Simulation summary

[rev-vdW-DF2] Ir(MeCp)(cod) adsorbed on Ir(111) precovered with 3.7 N per nm², 1.61 nm² cell, cod: 1,5-cyclooctadiene (remark: this method missed its lab check on clean surfaces): adsorbate binding energy (negative = attractive) = -1.35 eV, adsorption energy difference from the bare surface (positive if weaker) = -0.05 eV
[DFT (r2SCAN)] titanium oxide (TiO2) [I41/amd, No. 141], (001) slab, anatase structure, 19.2 Å slab, relaxed in the 1×1 cell, cut between atomic planes 1.58 Å apart, with O outermost on both sides, for the Ti atom 0.56 Å below the outermost atom: outward displacement from the ideal bulk position = -0.06 Å, magnitude of the lateral shift from the unrelaxed bulk position = 0.05 Å, q_Bader = 2.28 e, shortest titanium-oxygen distance = 1.737 Å